Calculated properties

According to HSE12s, a (110)-oriented film of Co1 Mn2 Zn1 (~8 Å thick) has a calculated band gap Eg of 0.00 eV.

At the HSE06+D3(BJ) level, niobium disulfide (NbS2) in R-3m shows a calculated band gap Eg of 0.00 eV. When NbS2 (phase not stated) is measured, the band gap is 0 eV (a metal, no gap).

At the HSE06 level, the (11-20) surface plane of Au1 Ba2 Mg1 in R3m (4.7 Å thick layer) shows a calculated band gap Eg of 0.00 eV.

According to HSE06, O8 Pb2 Ti3 in C2/m has a calculated band gap Eg of 3.15 eV.

At the optPBE-vdW level, the (010) surface plane of Al2 As3 B1 in Imm2 (17.1 Å thick layer) shows a calculated band gap Eg of 0.63 eV.

At the r2SCAN level, the (001) surface plane of C4 Mo1 Ti4 in I4/m (8.6 Å thick layer) shows a calculated band gap Eg of 0.00 eV.

At the r2SCAN level, Cu1 La1 Pd1 Y1 in F-43m shows a calculated band gap Eg of 0.00 eV.

At the HISS level, a (101)-oriented film of Ca3 N6 W2 (with a thickness of about 8 Å, orientation given in the ordered crystal's own axes) shows a calculated band gap Eg of 2.08 eV.

At the HSE06 level, delafossite copper indium oxide shows a calculated band gap Eg of 1.70 eV.

At the PBEsol level, CrFeCo4 in P-1 (remark: doubtful) shows a calculated band gap Eg of 0.00 eV.

According to mBEEF, Hf3Zr3FeSe2 in P31m has a calculated band gap Eg of 0.00 eV.

At the HSE06 level, the (010) surface plane of Ge2 La3 Pt4 in C2/m (8.6 Å thick layer) shows a calculated band gap Eg of 0.00 eV.

According to HSE06, the (10-10) surface plane of Cu2 Ga1 Pt1 Sc4 in R-3m (4.0 Å thick layer) has a calculated band gap Eg of 0.00 eV.

At the PBEsol level, the (11-20) surface plane of Al1 La1 O6 W1 in P312 (10.1 Å thick layer) shows a calculated band gap Eg of 2.72 eV.

At the N12 level, the (11-20) surface plane of As1 La1 Pt1 in P-6m2 (10.8 Å thick layer) shows a calculated band gap Eg of 0.00 eV.

At the HSE06 level, the (11-20) surface plane of As1 N2 S1 Zr4 in P-6m2 (6.8 Å thick layer) shows a calculated band gap Eg of 0.00 eV.

At the HSE06 level, the (100) surface of AlSb in P42/mnm (18.7 Å film) shows a calculated band gap Eg of 0.85 eV. Experiment gives bulk AlSb (cubic, F-43m) a band gap of 1.62 eV (298 K).

At the HSE06 level, the (100) surface plane of Ag1 Cu6 in Immm (3.9 Å thick layer) shows a calculated band gap Eg of 0.00 eV.

At the HSE06 level, Co2 Fe5 Ni5 in C2/m shows a calculated band gap Eg of 0.00 eV.

At the HSE06 level, As1 O8 Sc2 V1 in I-4m2 shows a calculated band gap Eg of 4.88 eV.

At the HSE12s level, the (010) surface plane of Co1 Nb2 Si2 in C2/m (7.3 Å thick layer) shows a calculated band gap Eg of 0.00 eV.

According to HSE06, the (100) surface plane of Ag1 Sn1 in I4/m (10.6 Å thick layer) has a calculated band gap Eg of 0.00 eV.

According to HSE06, the (001) surface plane of Cu1 K1 S1 in Pnma (12.4 Å thick layer) has a calculated band gap Eg of 2.34 eV.

At the HSE06 level, Al3 Mn4 Zn1 in I4/mmm shows a calculated band gap Eg of 0.00 eV.

According to HSE12s, the (100) surface plane of Cd3 Se2 Te3 Zn2 in Imm2 (6.5 Å thick layer) has a calculated band gap Eg of 2.10 eV.

According to HSEsol, the (110) surface plane of C1 N4 Nb4 Ta1 in I4mm (4.4 Å thick layer) has a calculated band gap Eg of 0.00 eV.

According to HSE06, Pt1 Se1 in P42/m has a calculated band gap Eg of 0.96 eV.

At the LAK level, Li1 Na1 Pb2 S3 in Cm shows a calculated band gap Eg of 1.35 eV.

At the ωB97X level, Ge2 O5 Zn1 in C2/c shows a calculated band gap Eg of 9.02 eV.

At the HISS+SOC level, Se3 Te1 Zr2 in Cc shows a calculated band gap Eg of 0.58 eV.

At the HSE06 level, the (001) surface of K2TeBr4I2 in C2/m (12.9 Å film) shows a calculated band gap Eg of 2.73 eV.

According to CAM-B3LYP, Mo1 O6 W1 in P1 has a calculated band gap Eg of 5.92 eV.